DFT results

We ran r2SCAN+rVV10 shifted to the HSE06 gap on hcp Xe (P63/mmc, hexagonal) and found that its onset of direct absorption at 1 per μm is 7.41 eV, its theoretical onset above band gap is 0.01 eV, its onset of direct absorption at 10 per μm is 8.11 eV, its direct absorption at 589 nm is 0.00 per μm and its efficiency of an ideal solar cell 0.5 μm thick by direct absorption is 0.0 %.

We ran r2SCAN shifted to the HSE06 gap on Ba3Al2HfO8 (P-3m1, trigonal) and found that its onset of direct absorption at 1 per μm is 5.62 eV, its theoretical onset above band gap is 0.11 eV, its onset of direct absorption at 10 per μm is 6.44 eV, its direct absorption at 589 nm is 0.00 per μm and its efficiency of an ideal solar cell 0.5 μm thick by direct absorption is 0.0 %.

We ran r2SCAN+rVV10 shifted to the HSE06 gap on Cs3Tb2DyS6 (C2/m, monoclinic) (remark: 4f levels left out) and found that its onset of direct absorption at 1 per μm is 3.56 eV, its theoretical onset above band gap is 0.57 eV, its onset of direct absorption at 10 per μm is 3.71 eV, its direct absorption at 589 nm is 0.00 per μm and its efficiency of an ideal solar cell 0.5 μm thick by direct absorption is 0.9 %.

We ran r2SCAN+rVV10 shifted to the HSE06 gap on CeHBrCl (P-6m2, hexagonal) and found that its onset of direct absorption at 1 per μm is 4.21 eV, its theoretical onset above band gap is 0.13 eV, its onset of direct absorption at 10 per μm is 4.28 eV, its direct absorption at 589 nm is 0.00 per μm and its efficiency of an ideal solar cell 0.5 μm thick by direct absorption is 0.0 %.

We ran r2SCAN+rVV10 shifted to the HSE06 gap on C11H21AlO6 (P-1, triclinic) and found that its onset of direct absorption at 1 per μm is 5.13 eV, its theoretical onset above band gap is 0.02 eV, its onset of direct absorption at 10 per μm is 7.31 eV, its direct absorption at 589 nm is 0.00 per μm and its efficiency of an ideal solar cell 0.5 μm thick by direct absorption is 0.0 %.

When C14H17ClN2 (P-1, triclinic) is calculated with r2SCAN+rVV10 shifted to the HSE06 gap, the onset of direct absorption at 1 per μm is 5.21 eV, the theoretical onset above band gap is 0.23 eV, the onset of direct absorption at 10 per μm is 5.40 eV, the direct absorption at 589 nm is 0.00 per μm and the efficiency of an ideal solar cell 0.5 μm thick by direct absorption is 0.0 %.

When CaTmInCl6 (P-31c) is calculated with r2SCAN+rVV10 shifted to the HSE06 gap (remark: 4f levels left out), the onset of direct absorption at 1 per μm is 4.76 eV, the theoretical onset above band gap is 0.20 eV, the onset of direct absorption at 10 per μm is 4.87 eV, the direct absorption at 589 nm is 0.00 per μm and the efficiency of an ideal solar cell 0.5 μm thick by direct absorption is 0.0 %.

We ran r2SCAN+rVV10 shifted to the HSE06 gap on C12H12Br2N2Zn (P-1, triclinic) and found that its onset of direct absorption at 1 per μm is 4.68 eV, its theoretical onset above band gap is 0.06 eV, its onset of direct absorption at 10 per μm is 5.30 eV, its direct absorption at 589 nm is 0.00 per μm and its efficiency of an ideal solar cell 0.5 μm thick by direct absorption is 0.0 %.

When Li2MgSiO4 (P21/c, monoclinic) is calculated with r2SCAN shifted to the HSE06 gap, the onset of direct absorption at 1 per μm is 7.28 eV, the theoretical onset above band gap is 0.61 eV, the onset of direct absorption at 10 per μm is 7.80 eV, the direct absorption at 589 nm is 0.00 per μm and the efficiency of an ideal solar cell 0.5 μm thick by direct absorption is 0.0 %.

We ran r2SCAN+rVV10 shifted to the HSE06 gap on YO(NO3) (Pcca) and found that its onset of direct absorption at 1 per μm is 4.59 eV, its theoretical onset above band gap is 0.05 eV, its onset of direct absorption at 10 per μm is 4.99 eV, its direct absorption at 589 nm is 0.00 per μm and its efficiency of an ideal solar cell 0.5 μm thick by direct absorption is 0.0 %.

When CaMgGeO4 (Pnma, orthorhombic) is calculated with r2SCAN shifted to the HSE06 gap, the onset of direct absorption at 1 per μm is 5.63 eV, the theoretical onset above band gap is 0.07 eV, the onset of direct absorption at 10 per μm is 6.24 eV, the direct absorption at 589 nm is 0.00 per μm and the efficiency of an ideal solar cell 0.5 μm thick by direct absorption is 0.0 %.

We ran r2SCAN+rVV10 shifted to the HSE06 gap on Co(CH4N2S)2(SCN)2 (P-1, triclinic) and found that its onset of direct absorption at 1 per μm is 3.47 eV, its theoretical onset above band gap is 0.11 eV, its onset of direct absorption at 10 per μm is 4.24 eV, its direct absorption at 589 nm is 0.00 per μm and its efficiency of an ideal solar cell 0.5 μm thick by direct absorption is 1.4 %.

We ran r2SCAN shifted to the HSE06 gap on Ca2P2O7 (C2/m, monoclinic) and found that its onset of direct absorption at 1 per μm is 7.83 eV, its theoretical onset above band gap is 0.66 eV, its onset of direct absorption at 10 per μm is 8.68 eV, its direct absorption at 589 nm is 0.00 per μm and its efficiency of an ideal solar cell 0.5 μm thick by direct absorption is 0.0 %.

We ran r2SCAN+rVV10 shifted to the HSE06 gap on Sr2P2Se6 (R-3) and found that its onset of direct absorption at 1 per μm is 3.40 eV, its theoretical onset above band gap is 0.38 eV, its onset of direct absorption at 10 per μm is 3.58 eV, its direct absorption at 589 nm is 0.00 per μm and its efficiency of an ideal solar cell 0.5 μm thick by direct absorption is 1.5 %.

We ran r2SCAN+rVV10 shifted to the HSE06 gap on Na2SrThBr8 (P2/m, monoclinic) and found that its onset of direct absorption at 1 per μm is 4.69 eV, its theoretical onset above band gap is 0.29 eV, its onset of direct absorption at 10 per μm is 5.43 eV, its direct absorption at 589 nm is 0.00 per μm and its efficiency of an ideal solar cell 0.5 μm thick by direct absorption is 0.0 %.

We ran r2SCAN+rVV10 shifted to the HSE06 gap on InF4 (C2/m, monoclinic) and found that its onset of direct absorption at 1 per μm is 7.25 eV, its theoretical onset above band gap is 0.74 eV, its onset of direct absorption at 10 per μm is 7.39 eV, its direct absorption at 589 nm is 0.00 per μm and its efficiency of an ideal solar cell 0.5 μm thick by direct absorption is 0.0 %.

We ran r2SCAN+rVV10 shifted to the HSE06 gap on C9H11ClN2O (P-1, triclinic) and found that its onset of direct absorption at 1 per μm is 3.95 eV, its theoretical onset above band gap is 0.28 eV, its onset of direct absorption at 10 per μm is 4.05 eV, its direct absorption at 589 nm is 0.00 per μm and its efficiency of an ideal solar cell 0.5 μm thick by direct absorption is 0.2 %.

We ran r2SCAN shifted to the HSE06 gap on BaReH9 (P63/mmc, hexagonal) and found that its onset of direct absorption at 1 per μm is 5.53 eV, its theoretical onset above band gap is 0.50 eV, its onset of direct absorption at 10 per μm is 5.97 eV, its direct absorption at 589 nm is 0.00 per μm and its efficiency of an ideal solar cell 0.5 μm thick by direct absorption is 0.0 %.

We ran r2SCAN+rVV10 shifted to the HSE06 gap on Rb2KHTe (P4/mmm, tetragonal) and found that its onset of direct absorption at 1 per μm is 3.69 eV, its theoretical onset above band gap is 0.43 eV, its onset of direct absorption at 10 per μm is 3.90 eV, its direct absorption at 589 nm is 0.00 per μm and its efficiency of an ideal solar cell 0.5 μm thick by direct absorption is 0.5 %.

When Nd2(C2O4)3·6H2O (P-1, triclinic) is calculated with r2SCAN+rVV10 shifted to the HSE06 gap (remark: 4f levels left out), the onset of direct absorption at 1 per μm is 5.48 eV, the theoretical onset above band gap is 0.56 eV, the onset of direct absorption at 10 per μm is 6.28 eV, the direct absorption at 589 nm is 0.00 per μm and the efficiency of an ideal solar cell 0.5 μm thick by direct absorption is 0.0 %.

We ran r2SCAN+rVV10 shifted to the HSE06 gap on C16H12N2O3 (P-1, triclinic) and found that its onset of direct absorption at 1 per μm is 3.25 eV, its theoretical onset above band gap is 0.09 eV, its onset of direct absorption at 10 per μm is 3.43 eV, its direct absorption at 589 nm is 0.00 per μm and its efficiency of an ideal solar cell 0.5 μm thick by direct absorption is 2.4 %.

We ran r2SCAN+rVV10 shifted to the HSE06 gap on RbSmCdSe3 (Cmcm, orthorhombic) (remark: 4f levels left out) and found that its onset of direct absorption at 1 per μm is 3.02 eV, its theoretical onset above band gap is 0.09 eV, its onset of direct absorption at 10 per μm is 3.38 eV, its direct absorption at 589 nm is 0.00 per μm and its efficiency of an ideal solar cell 0.5 μm thick by direct absorption is 4.4 %.

We ran r2SCAN shifted to the HSE06 gap on Ge3(PO4)F3 (P1, triclinic) and found that its onset of direct absorption at 1 per μm is 5.58 eV, its theoretical onset above band gap is 0.26 eV, its onset of direct absorption at 10 per μm is 5.63 eV, its direct absorption at 589 nm is 0.00 per μm and its efficiency of an ideal solar cell 0.5 μm thick by direct absorption is 0.0 %.

When BaYSi4N7 (P63mc, hexagonal) is calculated with r2SCAN shifted to the HSE06 gap, the onset of direct absorption at 1 per μm is 4.69 eV, the theoretical onset above band gap is 0.48 eV, the onset of direct absorption at 10 per μm is 5.25 eV, the direct absorption at 589 nm is 0.00 per μm and the efficiency of an ideal solar cell 0.5 μm thick by direct absorption is 0.0 %.

When SrMgGe2O6 (C2/c) is calculated with r2SCAN shifted to the HSE06 gap, the onset of direct absorption at 1 per μm is 5.32 eV, the theoretical onset above band gap is 0.11 eV, the onset of direct absorption at 10 per μm is 6.18 eV, the direct absorption at 589 nm is 0.00 per μm and the efficiency of an ideal solar cell 0.5 μm thick by direct absorption is 0.0 %.

We ran r2SCAN shifted to the HSE06 gap on K2LiNbO4 (P21/c, monoclinic) and found that its onset of direct absorption at 1 per μm is 6.51 eV, its theoretical onset above band gap is 0.57 eV, its onset of direct absorption at 10 per μm is 6.86 eV, its direct absorption at 589 nm is 0.00 per μm and its efficiency of an ideal solar cell 0.5 μm thick by direct absorption is 0.0 %.

We ran r2SCAN+rVV10 shifted to the HSE06 gap on C14H17NO5 (P21, monoclinic) and found that its onset of direct absorption at 1 per μm is 3.91 eV, its theoretical onset above band gap is 0.16 eV, its onset of direct absorption at 10 per μm is 5.81 eV, its direct absorption at 589 nm is 0.00 per μm and its efficiency of an ideal solar cell 0.5 μm thick by direct absorption is 0.1 %.

We ran r2SCAN shifted to the HSE06 gap on Rb2KPuF6 (P21/c) and found that its onset of direct absorption at 1 per μm is 5.94 eV, its theoretical onset above band gap is 2.31 eV, its onset of direct absorption at 10 per μm is 6.17 eV, its direct absorption at 589 nm is 0.00 per μm and its efficiency of an ideal solar cell 0.5 μm thick by direct absorption is 0.0 %.

We ran r2SCAN+rVV10 shifted to the HSE06 gap on C11H15LaO10 (P-1, triclinic) and found that its onset of direct absorption at 1 per μm is 4.23 eV, its theoretical onset above band gap is 0.21 eV, its onset of direct absorption at 10 per μm is 4.27 eV, its direct absorption at 589 nm is 0.00 per μm and its efficiency of an ideal solar cell 0.5 μm thick by direct absorption is 0.0 %.

We ran r2SCAN shifted to the HSE06 gap on RbLiInF5 (C2/c, monoclinic) and found that its onset of direct absorption at 1 per μm is 7.59 eV, its theoretical onset above band gap is 0.21 eV, its onset of direct absorption at 10 per μm is 8.15 eV, its direct absorption at 589 nm is 0.00 per μm and its efficiency of an ideal solar cell 0.5 μm thick by direct absorption is 0.0 %.

We ran r2SCAN+rVV10 shifted to the HSE06 gap on Sr2LaPaS6 (R3, rhombohedral) and found that its onset of direct absorption at 1 per μm is 3.39 eV, its theoretical onset above band gap is 0.02 eV, its onset of direct absorption at 10 per μm is 3.59 eV, its direct absorption at 589 nm is 0.00 per μm and its efficiency of an ideal solar cell 0.5 μm thick by direct absorption is 1.6 %.

We ran r2SCAN+U shifted to the HSE06 gap on RbPbCrF6 (P3, trigonal) and found that its onset of direct absorption at 1 per μm is 5.57 eV, its theoretical onset above band gap is 0.11 eV, its onset of direct absorption at 10 per μm is 7.88 eV, its direct absorption at 589 nm is 0.00 per μm and its efficiency of an ideal solar cell 0.5 μm thick by direct absorption is 0.0 %.